Compound & Case & Theory & Remark & IP [eV] \\
\hline
S$_2$W & two-dimensional crystal, biaxial strain ε$_∥$ = -1% & DFT-PBE & - & 5.6 \\
CdGeO$_4$Sn$_2$ & two-dimensional crystal & revPBE & doubtful & 4.3 \\
MoO$_6$W & two-dimensional crystal & DFT (LDA) & doubtful & 9.1 \\
Se$_2$Sn & two-dimensional crystal & DFT-PBE & - & 6.2 \\